Calculated properties

layered LCO (#166), (11-20)-plane biaxial strain: -1.5%
functional: BLYP
ΔE vs. the undeformed cell: 3.527 meV/atom
average in-plane stress (σ$_{xx}$ + σ$_{yy}$)/2 (tensile > 0): -4.535 GPa

AgSbSe$_{2}$ (P4/mmm), -0.75% [110] uniaxial strain
functional: PET-OMat-S (machine-learned potential)
ΔE vs. the undeformed cell: 0.409 meV/atom
stress along the uniaxial loading direction (positive for tension): -0.703 GPa

Hf$_{2}$Sn$_{2}$TeS$_{3}$Se$_{4}$, 2D sheet, biaxial strain ε$_{∥}$ = -2%
functional: GGA-PBEsol
ΔE vs. the undeformed cell: 8.112 meV/atom
average in-plane stress (tensile positive): -1.671 N/m

GeSi$_{2}$N$_{4}$ (P2$_{1}$/m), biaxially strained by -1.2% in the (001) plane
functional: GFN1-xTB (tight binding)
ΔE vs. the undeformed cell: 3.270 meV/atom
average in-plane stress (σ$_{xx}$ + σ$_{yy}$)/2 (tensile > 0): -3.727 GPa